Calculated properties

GFN1-xTB (tight binding) run on monoclinic Co4GeSi3 (space group P21), uniaxially strained by +0.5% along [001] finished: strain energy per atom = 0.169 meV/atom, tension-positive uniaxial stress = 0.903 GPa
PET-OMat-S (machine-learned potential) run on trigonal Cd2SeTe (space group P3m1), +1.6% (0001) biaxial strain, out-of-plane dimension fixed finished: lowest zone-center optical phonon frequency (negative if imaginary) = 33.80 cm^-1
MACE-MPA-0 (machine-learned potential) run on orthorhombic W2MoO9 (space group Cmmm), uniaxially strained by -0.75% along [001] finished: volume = 16 Å3/atom
DFT-PBEsol run on Ga2GeSiO7 (space group Cm) finished: me* = 0.32 m_0
DFT-HSE06 run on trigonal CdHgTe2 (space group P3m1) finished: computed bandgap = 0.4 eV
DFT-PBEsol run on InAlO3, two-dimensional crystal finished: average nearest-neighbor distance ⟨dNN⟩ = 1.970 Å, thickness between the outermost atoms = 4.808 Å, cell parameter a = 3.103 Å, average distance from the In site to its 4 nearest neighbors = 2.033 Å
DFT-PBEsol run on monoclinic SbNb2BiO10 (space group Pm) (remark: doubtful: it includes the strain energy of another functional's geometry) finished: heat of formation = -1.7 eV per atom
PET-MAD-S 1.6 (machine-learned potential) run on Zn4CI4 (space group I4/mmm) finished: heat of formation = 0.3 eV per atom
DFT-PBEsol run on tetragonal Ti4Co5Ni (space group P4/mmm), biaxial ε∥ = -1%, (110) plane finished: magnetic moment per atom = 0.1 μB per atom
DFT-PBE run on orthorhombic HfZr2NbO8 (space group Pmm2), +1.6% strain along [001], no Poisson relaxation (remark: doubtful) finished: N(E) within ~0.4 eV of EF = 0.261 states/eV per atom
DFT-PBEsol run on orthorhombic ZnCl2 (zinc dichloride) (space group Pnnm) finished: ρ_calc = 3.717 g cm⁻³, average nearest-neighbor distance ⟨dNN⟩ = 2.389 Å, cell parameter a = 5.694 Å, lattice constant b = 6.066 Å, unit-cell edge length c = 3.526 Å, average distance from the Zn site to its 6 nearest neighbors = 2.455 Å [experimental value: ZnCl2 (α, I-42d): density = 2.91 g/cm³]
PET-OMat-S (machine-learned potential) run on Mn6PtNiN2 (space group P4/mmm), -1.2% biaxial strain in the (001) plane finished: volume = 12 Å3/atom
GW (G₀W₀@PBE) run on zinc blende cuprous chloride (space group F-43m), +4.5% strain along [110], no Poisson relaxation finished: computed lowest direct band-gap energy E_dir = 1.373 eV [experimental value: unstrained CuCl (F-43m): band gap = 3.4 eV (direct)]
DFT-r2SCAN run on Mg7FeGe4O16 (space group P-1) finished: magnetic moment per atom = 0.1 μB per atom
revTPSS run on hexagonal LiIr (space group P-6m2), +4.5% shear, axes [0001] and [11-20] finished: N(E) within ~0.2 eV of EF = 0.633 states/eV per atom, strain energy per atom = 2.266 meV/atom, shear stress = 1.204 GPa
DFT (LDA) run on tetragonal BaCaTi2O6 (space group I-42m) finished: heat of formation = -3.5 eV per atom
DFT-PBEsol run on monoclinic HfZrSe4 (space group P21/m) finished: volume = 27 Å3/atom
DFT-PBEsol run on tetragonal Ni3Fe (space group I4/mmm), biaxial ε∥ = +1.2%, (001) plane finished: N(E) within ~0.2 eV of EF = 0.994 states/eV per atom, mean carrier speed at the Fermi energy = 2.410 10⁵ m/s, spin polarization near the Fermi level = -67.26 %, maximum local spin moment = 2.754 μ_B, strain energy per atom = 2.425 meV/atom, avg. in-plane stress (+ = tension) = 3.048 GPa [experimental value: unstrained Ni3Fe (Cu3Au type, Pm-3m): ordered moment = 2.99 μB (for Fe, ordered state)]
DFT-r2SCAN run on monoclinic Na2VF6 (space group C2/m) (remark: doubtful: it includes the strain energy of another functional's geometry) finished: heat of formation = -3.1 eV per atom
rev-vdW-DF2 run on rhombohedral GeBi2Sb2I2 (space group R-3m), biaxial ε∥ = -1.6%, (0001) plane finished: volume = 33 Å3/atom
PBE+D3 run on Sb2SSeI2, two-dimensional crystal finished: computed lowest direct band-gap energy E_dir = 1.757 eV
B3LYP run on monoclinic Cu2InGaO4 (space group P2/m), uniaxially strained by -2% along [100] finished: computed bandgap = 2.6 eV
PET-OMat-S (machine-learned potential) run on cubic double perovskite strontium gallium tantalate, biaxial ε∥ = +2%, (110) plane (remark: without LO-TO splitting) finished: top zone-centre optical mode = 805 cm^-1
DFT-r2SCAN run on TiNbAl6 (space group Cmmm) finished: N(E) within ~0.2 eV of EF = 0.294 states/eV per atom
AM05 run on monoclinic Ti3Nb2Ru5 (space group P2/m), uniaxially strained by +1.6% along [100] finished: N(E) within ~0.2 eV of EF = 0.743 states/eV per atom
PET-MAD-S 1.6 (machine-learned potential) run on orthorhombic W3MoGeSi7 (space group Pmm2) (remark: without LO-TO splitting) finished: top zone-centre optical mode = 451 cm^-1
DFT-PBE run on trigonal Cr10BSi6 (space group P-31m) finished: magnetic moment per atom = 0.4 μB per atom
DFT-r2SCAN run on BiSbSe2Te, sheet, +2% biaxial strain in its plane finished: strain energy per atom = 6.299 meV/atom, average in-plane stress (tensile positive) = 1.599 N/m
DFT-PBEsol run on MgCdZn2Si2O8 (space group C2) finished: me* = 0.34 m_0
WC run on spinel ZnIn2O4 (space group Fd-3m), +2.4% uniaxial strain along [001] finished: volume = 13 Å3/atom
PET-OMAD-S (machine-learned potential) run on tetragonal CaCdO2 (space group P4/mmm), biaxial ε∥ = +1.2%, (001) plane finished: lowest zone-center optical phonon frequency (negative if imaginary) = 126.7 cm^-1
DFT-PBE run on Sc2YN3 (space group P-3m1) finished: heat of formation = -1.8 eV per atom